Calculated properties

Calculations on a neutral gallium-site vacancy (V_Ga) (site 2 of 5) in InGa5N6 (P3m1, #156) (calculated in a cell of 36 atoms) with PBE (remark: doubtful: the moment doesn't fit the electron count, so bands are partly filled on this k-mesh) yield a net spin magnetisation per cell of 2.188 μB and a largest local magnetic moment (spin contribution) of 0.511 μB.
Calculations on a (10-10)-oriented surface of hcp aluminum (P63/mmc, #194) (thickness t = 12.3 Å) with r2SCAN (remark: doubtful) yield an average DOS within approximately ±0.2 eV of the Fermi level of 0.402 states/eV per atom.
With r2SCAN+rVV10, we obtain for a (11-20)-oriented surface of In3NP2 (P3m1, #156) (thickness t = 7.9 Å) (remark: doubtful: it includes the strain energy of another functional's geometry) a surface energy per unit area of 0.68 J/m2.
With PBEsol, we obtain for a (100)-oriented surface of ε-Ag3Sn (Pmmn, #59) (thickness t = 7.2 Å) a mean nearest-neighbour distance of 2.911 Å, a film thickness (nucleus to nucleus) of 5.010 Å and a shortest interatomic contact of 2.858 Å.